Computed values

HLE17 gives TcRb3O4 (space group I-42m, tetragonal) a me* of 2.79 mₑ.
GW (G0W0 from PBE) predicts that scandium chloride (ScCl3) (space group P63/m, hexagonal) has a computed VBM–CBM gap of 5.9 eV.
HSE06+D3(BJ) gives C20H12N4NiS8 (space group P-1, triclinic) a maximum local spin moment of 0.286 Bohr magnetons.
r²SCAN predicts that ZrAg3KSe2S2 (space group Cmm2, orthorhombic) (biaxially strained by +3% in the (001) plane) has a V/N of 29 A^3/atom.